Computed values

1. gas-phase reaction Mo(O)H4 → Mo(O)H3 + H: a collision-limit estimate on ωB97M(2)//PBE0-D3(BJ) (remark: not checked against measurements; a structure keeps a stray imaginary mode) common logarithm of an upper bound on the high-pressure-limit rate constant in s⁻¹ at 200 °C -11.5, common logarithm of an upper bound on the high-pressure-limit rate constant in s⁻¹ at 300 °C -6.4, common logarithm of an upper bound on the high-pressure-limit rate constant in s⁻¹ at 400 °C -2.9
2. gas-phase reaction GaH2(NEt2) → GaH(NEt2) + H: a collision-limit estimate on ωB97M-V//PBE0-D3(BJ) (remark: not checked against measurements) common logarithm of an upper bound on the high-pressure-limit rate constant in s⁻¹ at 200 °C -20.8, common logarithm of an upper bound on the high-pressure-limit rate constant in s⁻¹ at 300 °C -14.2, common logarithm of an upper bound on the high-pressure-limit rate constant in s⁻¹ at 400 °C -9.6
3. gas-phase reaction WEtCl5 → WCl5 + Et: a collision-limit estimate on PBE0-D3(BJ) (remark: not checked against measurements; spin-orbit coupling is treated only roughly) common logarithm of an upper bound on the high-pressure-limit rate constant in s⁻¹ at 200 °C 9.6, common logarithm of an upper bound on the high-pressure-limit rate constant in s⁻¹ at 300 °C 11.3, common logarithm of an upper bound on the high-pressure-limit rate constant in s⁻¹ at 400 °C 12.4
4. gas-phase reaction Ti(SiH3)(NMe2)3 → Ti(SiH3)(NMe2)2 + NMe2: a collision-limit estimate on r2SCAN-D4//PBE0-D3(BJ) (remark: not checked against measurements) common logarithm of an upper bound on the high-pressure-limit rate constant in s⁻¹ at 200 °C -17.1, common logarithm of an upper bound on the high-pressure-limit rate constant in s⁻¹ at 300 °C -10.5, common logarithm of an upper bound on the high-pressure-limit rate constant in s⁻¹ at 400 °C -5.9
5. the gas-phase reaction BH2(iPr) → BH2 + iPr: a collision-limit estimate on r2SCAN-D4//PBE0-D3(BJ) (remark: not checked against measurements) common logarithm of an upper bound on the high-pressure-limit rate constant in s⁻¹ at 200 °C -22.7, common logarithm of an upper bound on the high-pressure-limit rate constant in s⁻¹ at 300 °C -15.4, common logarithm of an upper bound on the high-pressure-limit rate constant in s⁻¹ at 400 °C -10.3
6. gas-phase reaction [Ti(CF3)4]2 → 2 Ti(CF3)4: a collision-limit estimate on ωB97M(2)//PBE0-D3(BJ) (remark: not checked against measurements; the functionals disagree widely; a species has a lower, rearranged form) common logarithm of an upper bound on the high-pressure-limit rate constant in s⁻¹ at 200 °C -2.3, common logarithm of an upper bound on the high-pressure-limit rate constant in s⁻¹ at 300 °C 1.9, common logarithm of an upper bound on the high-pressure-limit rate constant in s⁻¹ at 400 °C 4.8
7. gas-phase reaction TaBr2 → TaBr + Br: a collision-limit estimate on ωB97M(2)//PBE0-D3(BJ) (remark: not checked against measurements; a ground state's spin is unsure; spin-orbit coupling is treated only roughly) common logarithm of an upper bound on the high-pressure-limit rate constant in s⁻¹ at 200 °C -35.6, common logarithm of an upper bound on the high-pressure-limit rate constant in s⁻¹ at 300 °C -26.6, common logarithm of an upper bound on the high-pressure-limit rate constant in s⁻¹ at 400 °C -20.2
8. the gas-phase reaction IrCp(CO)(CNMe) → IrCp(CO) + CNMe, CNMe: methyl isocyanide: a collision-limit estimate on r2SCAN-D4//PBE0-D3(BJ) (remark: not checked against measurements; a ground state's spin is unsure) common logarithm of an upper bound on the high-pressure-limit rate constant in s⁻¹ at 200 °C -14.2, common logarithm of an upper bound on the high-pressure-limit rate constant in s⁻¹ at 300 °C -8.4, common logarithm of an upper bound on the high-pressure-limit rate constant in s⁻¹ at 400 °C -4.4
9. gas-phase reaction [Ga(NCO)3]2 → 2 Ga(NCO)3: a collision-limit estimate on ωB97M-V//PBE0-D3(BJ) (remark: not checked against measurements) common logarithm of an upper bound on the high-pressure-limit rate constant in s⁻¹ at 200 °C 2.0, common logarithm of an upper bound on the high-pressure-limit rate constant in s⁻¹ at 300 °C 4.9, common logarithm of an upper bound on the high-pressure-limit rate constant in s⁻¹ at 400 °C 7.0
10. gas-phase reaction Zn(EtCp)2 → Zn(EtCp) + EtCp: a collision-limit estimate on ωB97M(2)//PBE0-D3(BJ) (remark: not checked against measurements) common logarithm of an upper bound on the high-pressure-limit rate constant in s⁻¹ at 200 °C -7.3, common logarithm of an upper bound on the high-pressure-limit rate constant in s⁻¹ at 300 °C -2.4, common logarithm of an upper bound on the high-pressure-limit rate constant in s⁻¹ at 400 °C 1.0
11. gas-phase reaction SiMe3(OPh) → SiMe3 + OPh: a collision-limit estimate on r2SCAN-D4//PBE0-D3(BJ) (remark: not checked against measurements) common logarithm of an upper bound on the high-pressure-limit rate constant in s⁻¹ at 200 °C -23.8, common logarithm of an upper bound on the high-pressure-limit rate constant in s⁻¹ at 300 °C -16.2, common logarithm of an upper bound on the high-pressure-limit rate constant in s⁻¹ at 400 °C -10.9
12. the gas-phase reaction CCl2 → CCl + Cl: a collision-limit estimate on PBE0-D3(BJ) (remark: not checked against measurements) common logarithm of an upper bound on the high-pressure-limit rate constant in s⁻¹ at 200 °C -19.8, common logarithm of an upper bound on the high-pressure-limit rate constant in s⁻¹ at 300 °C -13.5, common logarithm of an upper bound on the high-pressure-limit rate constant in s⁻¹ at 400 °C -9.0
13. the gas-phase reaction GaMe2(NEt2) → GaMe(NEt2) + Me: a collision-limit estimate on PBE0-D3(BJ) (remark: not checked against measurements) common logarithm of an upper bound on the high-pressure-limit rate constant in s⁻¹ at 200 °C -15.9, common logarithm of an upper bound on the high-pressure-limit rate constant in s⁻¹ at 300 °C -9.8, common logarithm of an upper bound on the high-pressure-limit rate constant in s⁻¹ at 400 °C -5.6
14. gas-phase reaction Hf(hmds)(OMe)3 → Hf(OMe)3 + hmds, hmds: bis(trimethylsilyl)amido: a collision-limit estimate on ωB97M-V//PBE0-D3(BJ) (remark: not checked against measurements) common logarithm of an upper bound on the high-pressure-limit rate constant in s⁻¹ at 200 °C -29.8, common logarithm of an upper bound on the high-pressure-limit rate constant in s⁻¹ at 300 °C -20.7, common logarithm of an upper bound on the high-pressure-limit rate constant in s⁻¹ at 400 °C -14.3
15. the gas-phase reaction Ge(SH)4 → Ge(SH)3 + SH: a collision-limit estimate on CCSD(T)//PBE0-D3(BJ) (remark: not checked against measurements) common logarithm of an upper bound on the high-pressure-limit rate constant in s⁻¹ at 200 °C -15.2, common logarithm of an upper bound on the high-pressure-limit rate constant in s⁻¹ at 300 °C -9.4, common logarithm of an upper bound on the high-pressure-limit rate constant in s⁻¹ at 400 °C -5.3
16. gas-phase reaction TaCl3(OH)2 → TaCl2(OH)2 + Cl: a collision-limit estimate on PBE0-D3(BJ) (remark: not checked against measurements) common logarithm of an upper bound on the high-pressure-limit rate constant in s⁻¹ at 200 °C -25.8, common logarithm of an upper bound on the high-pressure-limit rate constant in s⁻¹ at 300 °C -18.3, common logarithm of an upper bound on the high-pressure-limit rate constant in s⁻¹ at 400 °C -13.0